First-principles data

Within DFT (r2SCAN), Ba2 Ge4 Pd1 Zn3 in P4̄m2 is found to have an absorption of a small sphere in water (400 to 700 nm) of 17 μm²/μm³ and an absorption of a small sphere in water (700 to 1350 nm) of 7.4 μm²/μm³.
O2 S1 Sc1 Y1 in P2₁/m was studied in DFT (r2SCAN), where its bulk modulus equals 82 GPa.
Al3 Ge2 La3 Ni1 in P6̄2m was studied in DFT (r2SCAN), where its formation energy equals -0.71 eV/atom.
Within r²SCAN+rVV10, Dy1 P1 S3 Se1 in P1̄ is found to have an electron mass (at 20° from [110]) of 0.59 m_e, an electron mass (at 26° from [1−1−1]) of 0.87 m_e and an electron mass (at 21° from c) of 3.8 m_e.